DFT results

compound	case	functional	remark	result
aminated m-HfO<sub>2</sub>(001) surface with 3.8 bridging NH<sub>2</sub> and 3.8 bridging OH groups per nm², following uptake of 7.6 HCl molecules per nm²	lateral cell area of 1.05 nm²	RPBE//r²SCAN+rVV10	a rebuilt layer, which a real surface needn't reach; the starting surface has a lower form	shift of the vacuum level from the unmodified surface (against the potential deep in the slab) 0.53 eV
aqueous conversion of [TiO(SO4)(H2O)4] (distorted octahedral, singlet, ligand bound by 1 sulfuryl O) to [Ti(SO4)(OH)2(H2O)2] (octahedral, singlet, ligand bound by 2 sulfuryl O)	balanced by liquid water; ligand, in any protonation state: sulfate	r²SCAN-D4/SMD//B3LYP-D4 with no outer waters	not checked against measurements	standard Gibbs energy change at 25 °C -10.5 kJ/mol
Cu(111) under a methylated silica monolayer that faces it with 4 hydroxyl groups per Si8O12 cell	low-k insulator, modelled	RPA	not checked against measurements; an idealized interface; sensitive to the k-points	work of adhesion 0.144 J/m²
amorphous InGaZnO4 of low density (5.24 g/cm³)	Ga atom (bonded to 4 O at 1.82 to 1.89 Å) (the 2nd highest in coupling of 3 such), defect-free, quenched sample 7	LAK on r²SCAN geometries	such values missed their lab check; a learned potential made the glass	quadrupole coupling C_Q of ⁷¹Ga 19.2 MHz